Calculated properties

[r2SCAN] ZnHgF6 (P-1, #2): average Bader volume per Hg atom = 14.7 Å^3, average Bader volume per Zn atom = 8.0 Å^3, average Bader volume per F atom = 15.1 Å^3
[r2SCAN] Sr8MgPt2 (C2/m): average Bader volume per Sr atom = 29.9 Å^3, average Bader volume per Mg atom = 75.6 Å^3, average Bader volume per Pt atom = 57.5 Å^3
[r2SCAN] Pt5AuZn4 (P4/mmm): average Bader volume per Pt atom = 17.9 Å^3, average Bader volume per Au atom = 16.6 Å^3, average Bader volume per Zn atom = 10.0 Å^3
[r2SCAN] Ac2UO6 (Immm): average Bader volume per Ac atom = 20.8 Å^3, average Bader volume per U atom = 14.3 Å^3, average Bader volume per O atom = 13.5 Å^3
[r2SCAN] Zn8Au2Pd (Imm2, #44): average Bader volume per Pd atom = 18.5 Å^3, average Bader volume per Au atom = 21.8 Å^3, average Bader volume per Zn atom = 13.1 Å^3
[r2SCAN] AlAgO2 (I-42d, #122): average Bader volume per Ag atom = 18.4 Å^3, average Bader volume per Al atom = 3.5 Å^3, average Bader volume per O atom = 14.4 Å^3
[r2SCAN] Pt9Ho2Ge3 (C2/c, #15): average Bader volume per Ho atom = 13.9 Å^3, average Bader volume per Pt atom = 18.8 Å^3, average Bader volume per Ge atom = 11.9 Å^3
[r2SCAN] PdP2O6 (Pmna, #53): average Bader volume per Pd atom = 20.6 Å^3, average Bader volume per P atom = 2.9 Å^3, average Bader volume per O atom = 15.9 Å^3
[r²SCAN+rVV10] ZrSrAs2 (R-3m, #166): average Bader volume per Sr atom = 18.8 Å^3, average Bader volume per Zr atom = 14.7 Å^3, average Bader volume per As atom = 32.6 Å^3
[r2SCAN] Na2TiV2S6 (C2/m): average Bader volume per Na atom = 9.2 Å^3, average Bader volume per Ti atom = 8.9 Å^3, average Bader volume per V atom = 9.5 Å^3, average Bader volume per S atom = 27.5 Å^3
[r2SCAN] Ca3Si2As4 (P21/c, #14): average Bader volume per Ca atom = 14.4 Å^3, average Bader volume per Si atom = 14.3 Å^3, average Bader volume per As atom = 35.5 Å^3
[r2SCAN] Ti8PdSi2Bi4 (I-42m, #121): average Bader volume per Ti atom = 12.4 Å^3, average Bader volume per Pd atom = 22.0 Å^3, average Bader volume per Si atom = 19.7 Å^3, average Bader volume per Bi atom = 30.1 Å^3
[r2SCAN] In11Pt6La5 (Cmmm, #65): average Bader volume per La atom = 22.8 Å^3, average Bader volume per Pt atom = 25.6 Å^3, average Bader volume per In atom = 22.8 Å^3
[r2SCAN] BaGe2F6 (C2/c, #15): average Bader volume per Ba atom = 25.2 Å^3, average Bader volume per Ge atom = 18.6 Å^3, average Bader volume per F atom = 14.5 Å^3
[r2SCAN] HfZr3Si4 (Pm): average Bader volume per Hf atom = 15.1 Å^3, average Bader volume per Zr atom = 14.9 Å^3, average Bader volume per Si atom = 20.0 Å^3
[r²SCAN+rVV10] Ga2SnSe4 (Cccm): average Bader volume per Ga atom = 13.6 Å^3, average Bader volume per Sn atom = 24.4 Å^3, average Bader volume per Se atom = 31.1 Å^3